First-principles data

HSE06 gives a vacancy of Al in α-Al2O3 in R-3c (charge +1, spin 1, about C1 symmetry, nucleus: Al with 6 O at 1.84 to 2.01 Å, 1.87 Å from the atom with the most spin, mean of 2 alike) (remark: the state is in doubt; the isotropic part lacks core polarization) a principal ²⁷Al hyperfine value (smallest in size) of -8.52 MHz, a principal ²⁷Al hyperfine value (middle in size) of -10.3 MHz and a principal ²⁷Al hyperfine value (largest in size) of -10.7 MHz.